Within r²SCAN molecular dynamics, the recoil ejection of SiF2 from the surface of initially bare α-quartz SiO2(0001), closed by siloxane bridges, then modified (added HF: 4.9 per nm²) (kick along the outward normal to the group SiF2 as a whole, which has 2 Si-O bonds to the surface and whose Si lies 1.34 Å below the highest atom, 1.44 nm² cell at 0 K, one trajectory after a recoil of 17.77 eV, the departing fragment being the kicked atoms with any ligands that hung on them, less any that have broken away) (remark: may be off, as the trajectory didn't conserve energy well) is found to have a magnetic moment within the departing fragment's atomic spheres at 7.51 fs of 0.00 μ_B, a magnetic moment within the departing fragment's atomic spheres at 16.42 fs of 0.00 μ_B, a magnetic moment within the departing fragment's atomic spheres at 25.98 fs of 0.00 μ_B, a magnetic moment within the departing fragment's atomic spheres at 42.45 fs of 0.00 μ_B, a magnetic moment within the departing fragment's atomic spheres at 78.45 fs of 0.00 μ_B and a magnetic moment within the departing fragment's atomic spheres at 153.45 fs of 0.00 μ_B.
Within r²SCAN molecular dynamics, the recoil ejection of HfF from the surface of amorphous HfO₂ with 6.7 OH per 100 Å², then with 6.7 OH per 100 Å² replaced by F (kick along the outward normal to the group HfF as a whole with ligands that it shared with its neighbours, which has 4 Hf-O, 2 Hf-F and 1 F-Hf bonds to the surface and whose Hf lies 3.49 Å below the highest atom, 1.19 nm² cell at 0 K, one trajectory after a recoil of 25.7 eV, the departing fragment being the kicked atoms with any ligands that hung on them, less any that have broken away) (remark: a learned potential made the glass) is found to have a magnetic moment within the departing fragment's atomic spheres at 237.01 fs of 0.00 μ_B, a magnetic moment within the departing fragment's atomic spheres at 269.33 fs of 0.00 μ_B and a magnetic moment within the departing fragment's atomic spheres at 302.95 fs of 0.00 μ_B.